First-principles data

* Al2O3 (amorphous, 7.2 surface OH per nm²), surface Al atom (bonded to 4 O, and to O of the adsorbate; 1.7 Å below the adsorbate-free surface's top heavy atom) beside intact adsorbed AlMe2(OiPr), at a coverage of 0.90/nm²: r2SCAN on r2SCAN+rVV10 geometries (remark: one small patch, and a learned potential made the glass; the surface is metastable, as it has a lower form; a bond of the surface opens) Al Bader charge (ground state) 2.52 e, final-state partial charge on Al from Bader analysis, including the charge of the core hole 2.96 e
* AlN(10-10) slab with each top Al terminated by a single NH2 and each top N by a single H, Al atom (in C4H10AlO; bonded to O and C, and to 2 N of the surface) of the adsorbed product of the step N-H* + AlMe2(OiPr) → N-AlMe(OiPr)* + CH4, at a coverage of 1.08/nm²: r2SCAN on r2SCAN+rVV10 geometries (remark: the product may have lower forms) Al Bader charge (ground state) 2.39 e, final-state partial charge on Al from Bader analysis, including the charge of the core hole 2.65 e, Bader electron gain ΔN of the adsorbate in response to core ionization (overestimates the transferred charge) 0.37
* SiO2(101) (α-cristobalite, OSiMe3: 2.4 nm⁻², OH: 2.4 nm⁻²), Al atom (bonded to 2 C and Cl, and to O of the surface) of intact adsorbed AlMe2Cl, at a coverage of 0.61/nm²: r2SCAN on r2SCAN+rVV10 geometries (remark: one of several forms of this termination) Al Bader charge (ground state) 2.33 e, final-state partial charge on Al from Bader analysis, including the charge of the core hole 2.44 e, Bader electron gain ΔN of the adsorbate in response to core ionization (overestimates the transferred charge) 0.16
* HfZrO4 in Pc, Al on Hf's site next to interstitial H, polar orthorhombic phase, Hf and Zr in alternate (001) planes, charge -2, atom: Al with 6 O at 1.89 to 2.11 Å, part of the defect: r2SCAN net Bader charge on Al in the ground state 2.52 e
* NiAl(110) (clean surface), surface Al atom (bonded to 6 Ni and 4 Al, and to O of the adsorbate; level with the adsorbate-free surface's top heavy atom; one of 2 alike) beside intact adsorbed OH, at a coverage of 1.08/nm²: r2SCAN on r2SCAN+rVV10 geometries Al Bader charge (ground state) 1.75 e, final-state partial charge on Al from Bader analysis, including the charge of the core hole 0.40 e
* pristine surface of amorphous InGaZnO4, Al atom (bonded to O and 2 C, and to O of the surface) of intact adsorbed AlMe2(OiPr), at a coverage of 0.86/nm²: r2SCAN on r2SCAN+rVV10 geometries (remark: one small patch, and a learned potential made the glass) Al Bader charge (ground state) 2.36 e, final-state partial charge on Al from Bader analysis, including the charge of the core hole 2.57 e, Bader electron gain ΔN of the adsorbate in response to core ionization (overestimates the transferred charge) 0.20
* RuAl(110) (clean surface), surface Al atom (bonded to 6 Ru and 3 Al, and to O of the adsorbate; level with the adsorbate-free surface's top heavy atom) beside intact adsorbed OH, at a coverage of 1.00/nm²: r2SCAN on r2SCAN+rVV10 geometries Al Bader charge (ground state) 1.99 e, final-state partial charge on Al from Bader analysis, including the charge of the core hole 0.82 e
* ZrB2 in P6/mmm, Al migration by the vacancy mechanism, on Zr's site, paired with a vacancy of Zr: r2SCAN net Bader charge of the Al atom in the transition state 1.91 e, Al magnetic moment at the saddle point 0.0 Bohr magnetons, V_rel (saddle point) -1.5 Å^3, nearest aluminum-boron distance at the transition state 2.29 angstrom, nearest aluminum-zirconium distance at the transition state 2.69 angstrom
* HfO2 (amorphous, 6.7 surface OH per nm²), Al atom (bonded to 3 Cl, and to O of the surface) of intact adsorbed AlCl3, at a coverage of 0.84/nm²: r2SCAN on r2SCAN+rVV10 geometries (remark: one small patch, and a learned potential made the glass; a bond of the surface opens) Al Bader charge (ground state) 2.41 e, final-state partial charge on Al from Bader analysis, including the charge of the core hole 2.65 e, Bader electron gain ΔN of the adsorbate in response to core ionization (overestimates the transferred charge) 0.21
* β-Si3N4 in P63/m, Al on Si's site next to C on Si's site, charge -1, atom: Al with 4 N at 1.83 to 1.86 Å, part of the defect: r2SCAN net Bader charge on Al in the ground state 2.42 e
* an extra Al atom in amorphous MgSiO3, charge 0, mean over cells' lowest sites: r2SCAN (remark: a learned potential made the glass; charge or spin leaves the guest in some cells) Bader effective charge of Al, positive for electron loss 2.59 e, N↑ − N↓ 1 Bohr magnetons
* additional aluminum atom in an amorphous SiOCN matrix containing 11% hydrogen, charge state q = 0, arithmetic mean over cells: r2SCAN (remark: the glass is a bond-switching model) Bader charge of Al at the transition state of migration 1.20 e, N↑ − N↓ at the saddle point of migration 1 Bohr magnetons, NN distance of Al (migration transition state, TS) 1.94 angstrom, host strain energy at the saddle point of the hop 4.32 eV
* one Al atom on free-standing pristine monolayer 1T-ZrS2, where it lands: r2SCAN+rVV10 Bader effective charge of Al, positive for electron loss 1.71 e, Hirshfeld atomic spin moment, Al 0.56 Bohr magnetons, N↑ − N↓ 1 Bohr magnetons, closest Al–S distance 2.29 angstrom
* interstitial Al in a-SiN:H with 20 at.% H, charge state q = +1, arithmetic mean over cells: r2SCAN (remark: the glass is a bond-switching model; the guest binds to a flaw of the glass in some cells) Bader atomic charge of Al at the migration starting point 2.48 e, N↑ − N↓ in the initial state of migration 0 Bohr magnetons, distance between Al and the closest neighboring atom in the initial configuration for migration 1.68 angstrom, initial-state strain energy of the glass matrix for migration 6.06 eV